{"compound": "Cs₂ZnS₂", "space_group": "#72", "method": "r2SCAN+rVV10", "shortest Zn–S bond length [Å]": 2.38, "shortest Cs–S bond length [Å]": 3.47}
{"compound": "ScAl2Ge", "space_group": "P4/mmm", "method": "r2SCAN meta-GGA", "first-neighbor distance r(Al–Al) [Å]": 2.83, "shortest Sc–Ge bond length [Å]": 2.83}
{"compound": "Sr₂Pt", "space_group": "#12", "method": "r2SCAN+rVV10", "first-neighbor distance r(Pt–Pt) [Å]": 2.85, "shortest Sr–Pt bond length [Å]": 3.05}
{"compound": "RhAg₂Au₈", "space_group": "#12", "method": "r2SCAN meta-GGA", "shortest Ag–Au bond length [Å]": 2.82, "shortest Rh–Au bond length [Å]": 2.83, "first-neighbor distance r(Au–Au) [Å]": 2.88}
{"compound": "Ni₅GeTe₂", "space_group": "#139", "method": "r2SCAN+rVV10", "shortest Ni–Ge bond length [Å]": 2.47, "first-neighbor distance r(Ni–Ni) [Å]": 2.47, "shortest Ni–Te bond length [Å]": 2.49}
{"compound": "CaPdAu₂", "space_group": "#123", "method": "r2SCAN meta-GGA", "first-neighbor distance r(Au–Au) [Å]": 2.96, "shortest Ca–Pd bond length [Å]": 2.96}
{"compound": "CuRhSiS4", "space_group": "Imma", "method": "r2SCAN meta-GGA", "shortest Cu–S bond length [Å]": 2.25, "shortest Si–S bond length [Å]": 2.28, "shortest Rh–S bond length [Å]": 2.36}
{"compound": "BaAg8Al4", "space_group": "I4/mmm", "method": "r2SCAN meta-GGA", "first-neighbor distance r(Al–Al) [Å]": 2.68, "shortest Ag–Al bond length [Å]": 2.75, "first-neighbor distance r(Ag–Ag) [Å]": 2.88, "shortest Ba–Ag bond length [Å]": 3.33}
{"compound": "KMnVS₃", "space_group": "#63", "method": "r2SCAN meta-GGA", "shortest Mn–S bond length [Å]": 2.27, "shortest V–S bond length [Å]": 2.52, "shortest K–S bond length [Å]": 3.20}
{"compound": "YPd₃Au₄", "space_group": "#71", "method": "r2SCAN meta-GGA", "first-neighbor distance r(Au–Au) [Å]": 2.85, "shortest Pd–Au bond length [Å]": 2.88, "shortest Y–Pd bond length [Å]": 2.88}
{"compound": "IrIn8Bi2", "space_group": "P-1", "method": "r2SCAN meta-GGA", "shortest Ir–In bond length [Å]": 2.72, "shortest In–Bi bond length [Å]": 3.15}
{"compound": "Au₃Zn₇", "space_group": "#12", "method": "r2SCAN meta-GGA", "shortest Au–Zn bond length [Å]": 2.68, "first-neighbor distance r(Zn–Zn) [Å]": 2.72}
{"compound": "Cs₄Tl₃AgBr₈", "space_group": "#166", "method": "r2SCAN+rVV10", "shortest Ag–Br bond length [Å]": 3.04, "shortest Tl–Br bond length [Å]": 3.28, "shortest Cs–Br bond length [Å]": 3.51}
{"compound": "troilite (FeS)", "space_group": "#190", "method": "r2SCAN meta-GGA", "shortest Fe–S bond length [Å]": 2.33}
{"compound": "Y₂MnGaC", "space_group": "#123", "method": "r2SCAN meta-GGA", "shortest Mn–C bond length [Å]": 1.97, "shortest Y–C bond length [Å]": 2.46, "shortest Y–Ga bond length [Å]": 3.16}
{"compound": "C₂₂H₁₄", "space_group": "#4", "method": "r2SCAN+rVV10", "shortest C–H bond length [Å]": 1.08, "first-neighbor distance r(C–C) [Å]": 1.36}
{"compound": "Fe2InBr8", "space_group": "Cm", "method": "r2SCAN+U+rVV10", "shortest Fe–Br bond length [Å]": 2.29, "shortest In–Br bond length [Å]": 2.62}
{"compound": "TlBH4", "space_group": "F-43m", "method": "r2SCAN meta-GGA", "shortest B–H bond length [Å]": 1.23, "shortest Tl–H bond length [Å]": 2.86}
{"compound": "FeS₂", "space_group": "#12", "method": "r2SCAN meta-GGA", "first-neighbor distance r(S–S) [Å]": 2.18, "shortest Fe–S bond length [Å]": 2.19}
{"compound": "Ag₄In", "space_group": "#43", "method": "r2SCAN meta-GGA", "first-neighbor distance r(Ag–Ag) [Å]": 2.84, "shortest Ag–In bond length [Å]": 2.84}
{"compound": "Na₄PuO₄(OH)₃·2H₂O", "space_group": "#2", "method": "r2SCAN+U", "shortest O–H bond length [Å]": 0.97, "shortest Pu–O bond length [Å]": 1.87, "shortest Na–O bond length [Å]": 2.31}
{"compound": "SmYBr3", "space_group": "C2/m", "method": "r2SCAN+rVV10", "shortest Sm–Br bond length [Å]": 2.88, "shortest Y–Br bond length [Å]": 2.89}
{"compound": "RbLaPo₂", "space_group": "#166", "method": "r2SCAN+rVV10", "shortest La–Po bond length [Å]": 3.32, "shortest Rb–Po bond length [Å]": 3.71}
{"compound": "CsNaSeCl6", "space_group": "P312", "method": "r2SCAN+rVV10", "shortest Se–Cl bond length [Å]": 2.42, "shortest Na–Cl bond length [Å]": 2.75, "shortest Cs–Cl bond length [Å]": 3.42}
{"compound": "DyCd₂", "space_group": "#191", "method": "r2SCAN meta-GGA", "first-neighbor distance r(Cd–Cd) [Å]": 2.83, "shortest Dy–Cd bond length [Å]": 3.32}
{"compound": "HfZr₅Co₆", "space_group": "#71", "method": "r2SCAN meta-GGA", "shortest Hf–Co bond length [Å]": 2.76, "shortest Zr–Co bond length [Å]": 2.76}
{"compound": "Pb₂AcInTe₄", "space_group": "#119", "method": "r2SCAN+rVV10", "shortest Pb–Te bond length [Å]": 3.26, "shortest Ac–Te bond length [Å]": 3.30, "shortest In–Te bond length [Å]": 3.30}
{"compound": "Ta2Nb4Mo", "space_group": "P-1", "method": "r2SCAN meta-GGA", "shortest Ta–Mo bond length [Å]": 2.75, "first-neighbor distance r(Nb–Nb) [Å]": 2.76}
{"compound": "Mn₅Si₄O₁₄", "space_group": "#2", "method": "r2SCAN+U", "shortest Si–O bond length [Å]": 1.61, "shortest Mn–O bond length [Å]": 1.88}
{"compound": "CsNBr", "space_group": "#164", "method": "r2SCAN+rVV10", "first-neighbor distance r(N–N) [Å]": 1.10, "shortest Cs–Br bond length [Å]": 3.55}
{"compound": "β-Ca₂(SO₄)₂·H₂O", "method": "r2SCAN meta-GGA", "shortest H–O bond length [Å]": 0.96, "shortest S–O bond length [Å]": 1.47, "shortest Ca–O bond length [Å]": 2.35}
{"compound": "CaIn₂S₄", "space_group": "#74", "method": "r2SCAN meta-GGA", "shortest In–S bond length [Å]": 2.46, "shortest Ca–S bond length [Å]": 2.74}